DFT results

r²SCAN+rVV10 gives the (021) surface plane of AcI3 (actinium iodide) [Cmcm, #63] a surface energy of 0.2 J/m2.
r²SCAN, from the Fermi surface predicts that Cu6Ni2Re3Ta2Ti5 [P4/mmm, #123] has a mean plasma frequency of 3.15 eV.
rev-vdW-DF2 gives TaZrS4 [P2/m, #10] a formation energy of -1.3 eV/atom.
r²SCAN+rVV10 predicts that Al3GaN4 [Cm, #8] has a density-of-states mass of the electrons of 0.28 mₑ, a density-of-states mass of the holes of 1.94 mₑ, an electrons' least distance to the next band, among the states near their edge of 1.29 eV, an electron mass in the lightest direction of 0.28 mₑ, an electron mass in the heaviest direction of 0.30 mₑ and a distance from the electrons' edge to the other spin's of 0.00 eV.
r²SCAN+U predicts that Mo5AgBa4O20 [I4_1/a, #88] has a calculated band gap of 0.7 eV.
r²SCAN+rVV10 gives GdAs31Te16Se32 [Cm, #8] a formation energy of -0.1 eV/atom.
HSE06 predicts that Mg2TlSn2As5 [C2221] has a calculated least direct gap of 1.10 eV and a calculated band gap with spin-orbit coupling of 0.81 eV.
r²SCAN predicts that RhV15B16 [Pmm2, #25] has a volume of 9 Å³/atom.
r²SCAN, against HSE06's band edges gives interstitial H in Cu2Li2SiTe4 [Pnma, #62] a defect's donor level, below the conduction-band bottom of 0.91 eV, a defect's acceptor level, above the valence-band top of 0.37 eV, a defect's deepest level, from the nearer band edge of 0.37 eV and a formation energy of interstitial H⁺ at the valence-band top of 1.28 eV.
r²SCAN+rVV10 predicts that VO2Cl (vanadium dioxide chloride) [P4/n, #85] has a volume of 18 Å³/atom.
r²SCAN+rVV10 predicts that Cd3TeSe2 [P3m1, #156] has a binding energy of a hydrogen-like donor of 11.1 meV, an orbital radius of a hydrogen-like donor of 62.2 Å and a static permittivity that screens a point charge of 10.4.
r²SCAN+rVV10 gives K2Au2TiTe4 [I222] a density of 6.00 g/cm³, an energy above competing phases of 111 meV/atom and a cohesive energy of 3.37 eV/atom.